DFT results

1. Mo3SSe4Te [Cm], biaxially strained by -3.6% in the (100) plane, cell otherwise fixed: r2SCAN+D3(BJ) lowest zone-centre optic mode frequency (negative when imaginary) 92.54 1/cm
2. ZrRuAuZn [I-4m2]: DFT-r2SCAN ΔEf -0.42 eV/atom
3. PtHgF6 [R-3]: DFT-PBEsol volume 14.2 Å³ per atom
4. CrNi2 [Cmcm]: DFT-r2SCAN volume 10.6 Å³ per atom
5. RuB (ruthenium monoboride) [P-6m2], under biaxial strain of +3.6% in the (11-20) plane: DFT-HSE06 (remark: without LO-TO splitting) highest phonon wavenumber at q = 0 (without LO–TO splitting) 489 1/cm
6. Hf3ZrCN3 [Pmmm]: DFT-HSE06 computed VBM–CBM gap 0.00 eV
7. Mg2ZnSe2Te [I-4m2]: LMBJ electron band mass 0.25 mₑ
8. Ga2AlSbAs2 [Cm]: DFT-r2SCAN (remark: without LO-TO splitting) highest phonon wavenumber at q = 0 (without LO–TO splitting) 353 1/cm
9. ZnTe [F-43m], +3% shear strain between [001] and [110]: PBEsol on HSE06 bands + spin-orbit coupling direction-averaged μe at 300 K 1235 cm2/V·s, directionally averaged hole mobility at 300 K 215.3 cm2/V·s [measured: unstrained ZnTe (F-43m): hole mobility 100 cm²/(V s) (298 K); unstrained ZnTe (zincblende, F-43m): electron mobility 340 cm²/(V s) (300 K)]
10. Sr2RuGa [R3m], under an applied pressure of 1.5 GPa: DFT-HSE06 lowest zone-centre optic mode frequency (negative when imaginary) 74.70 1/cm
11. NaTl2AlF6 [Fm-3m]: SevenNet-l3i5 (machine-learned potential) incompressibility 42 GPa
12. Cs2TaSI5 [I4mm]: rMS-RPBEl ΔEf -1.04 eV/atom
13. ferroelectric LiTaO3 [R3c], +4.5% biaxial strain in the (0001) plane: DFT-PBEsol lowest zone-centre optic mode frequency (negative when imaginary) 115.7 1/cm
14. CaZnSn [P6_3mc], under an applied pressure of 1.5 GPa: DFT (LDA) lowest zone-centre optic mode frequency (negative when imaginary) 96.31 1/cm
15. ordered Mg0.75Cd0.25B2 [P6/mmm]: BEEF-vdW incompressibility 149 GPa
16. GaAl3Sb2As2 [Pmm2]: MN15 volume 25.5 Å³ per atom